Compound, System, Functional, Result
second intermediate in the aqueous cleavage of the Hf-N bond of Hf(NH2)3-NHHf(NH2)3 (a cluster model of a nitrogen-rich nitride of Hf) by HF2⁻, "3 further explicit waters, etchant at 1 mol/L, a path on which the metal first binds the new group; at this point: with the bond whole and a new group other than water on the metal", B3LYP-D4/C-PCM, hafnium–nitrogen separation along the bond to the leaving group 2.309 angstrom
gaseous Hf(NMe2)3(SH), -, PBE0-D3(BJ), distance from the central Hf to the ligand N atom 2.016 angstrom; distance from the central Hf to the ligand S atom 2.485 angstrom; IAO charge on the central Hf 1.27 e; central-atom Hf charge from Bader charge analysis 2.38 e
gaseous Hf(NH2)2(NMe2)⁻, "singlet, anion of: diamido(dimethylamido)hafnium", ωB97X-D3(BJ), central atom–ligand distance d(Hf–N) 2.073 angstrom; smallest N–Hf–N bond angle 113 °; largest angle subtended at Hf by two N atoms 129 °
transition state in the aqueous cleavage of the Hf-N bond of Hf(OH)3-NH2 (a cluster model of the oxidised surface of a nitride of Hf) by acid hydrolysis with H3O⁺, "3 further explicit waters, etchant at 1 mol/L, hydrolysis; at this point: Hf-N breaks", B3LYP-D4/C-PCM, hafnium–nitrogen separation along the bond to the leaving group 3.146 angstrom; imaginary frequency (absolute value) 99 cm-1